Computed values

1. a-SiO$_{2}$ (4.1 OH/nm²), band of the O-H stretch of hydrogen-bonded OH bonded to Si (the 3rd highest in wavenumber of 3 such; one mode per cell) at the reacting site after the step O-H* + Hf(NEtMe)4 → O-Hf(NEtMe)3* + HNEtMe, computational cell 1.5 nm² in area: r²SCAN+rVV10 (remark: such values missed their lab check in r2SCAN+rVV10; one small patch, and a learned potential made the glass; the product may have lower forms) ω$_{harm}$ 2432 cm-1, harmonic vibrational frequency upon H-to-D isotopic substitution 1802 cm-1
2. otherwise H-terminated Si(001)-2×1, band of the rock of CH3 bonded to Ge (2 modes per cell) at the reacting site after the step SiH3CH3(g) → SiH3* + CH3* (at the two atoms of one dimer (bare Ge and bare Ge)), computational cell 2.4 nm² in area: rev-vdW-DF2 (remark: the product may have lower forms) harmonic freq. (intensity-weighted avg.) 769 cm-1
3. hydroxylated ($\bar{1}$11) face of monoclinic-phase HfO$_{2}$ with singly coordinated OH at 2.3 nm⁻² and bridging OH at 2.3 nm⁻², band of the bend of OH bonded to two Hf (the highest in wavenumber of 5 such; one mode per cell) at the reacting site after the step O-HfCl3* + H2O → O-HfCl2(OH)* + HCl (earlier: HfCl4 binds at O-H and loses Cl as HCl), computational cell 1.3 nm² in area: rev-vdW-DF2 (remark: such values missed their lab check in r2SCAN+rVV10; the product may have lower forms) ω$_{harm}$ 802 cm-1
4. β-Si$_{3}$N$_{4}$(0001) with 6.0 NH$_{2}$/nm² and 6.0 NH/nm², band of the antisymmetric N-H stretch of weakly hydrogen-bonded NH2 bonded to Si (4 modes per cell) at the reacting site before the step N-MoF5* + NH3 → N-MoF4(NH2)* + HF (earlier: MoF6 binds at N-H and loses F as HF; one surface proton had also moved), computational cell 1.5 nm² in area: r²SCAN+rVV10 (remark: such values missed their lab check in r2SCAN+rVV10) harmonic freq. (intensity-weighted avg.) 3611 cm-1, harmonic vibrational frequency upon H-to-D isotopic substitution 2661 cm-1